{"formula": "amorphous Al2O3 with 7.2 F per nm²", "case": "top Al atom (originally bonded to 2 O and 2 F) carrying 3 Me2amd (the surface has 3 F fewer; Me2amd = N,N'-dimethylacetamidinate), 1.11 nm² cell", "xc": "r2SCAN+rVV10", "remark": "crowded by its periodic images; one patch of a glass that a learned potential made; the surface is metastable, as it has a lower form", "atoms-in-molecules (AIM) Bader charge of Al [e]": 2.55, "sum of the Bader charges of the ligands [e]": -2.49, "distance the Al atom is displaced outwards [Å]": 1.83, "shortest aluminum–surface bond length [Å]": 1.78, "remaining surface coordination of the Al atom, ligands excluded": 1}
{"formula": "amorphous AlF₃", "case": "top Al atom (originally bonded to 5 F) carrying 1 PMe3, simulation cell with a 1.39 nm² cross-section parallel to the surface", "xc": "r2SCAN+rVV10", "remark": "a state may be metastable; one site of one small amorphous model", "atoms-in-molecules (AIM) Bader charge of Al [e]": 2.59, "sum of the Bader charges of the ligands [e]": 0.13, "distance the Al atom is displaced outwards [Å]": 0.17, "shortest aluminum–surface bond length [Å]": 1.81, "remaining surface coordination of the Al atom, ligands excluded": 3}
{"formula": "amorphous AlOF", "case": "top Al atom (originally bonded to 4 F and 2 O) carrying 1 H (the surface has 1 F fewer), in a rebuilt form of the surface, 1.39 nm² cell", "xc": "r2SCAN+rVV10", "remark": "one site of one small amorphous model", "atoms-in-molecules (AIM) Bader charge of Al [e]": 2.54, "distance the Al atom is displaced outwards [Å]": 0.03, "shortest aluminum–surface bond length [Å]": 1.84, "remaining surface coordination of the Al atom, ligands excluded": 5}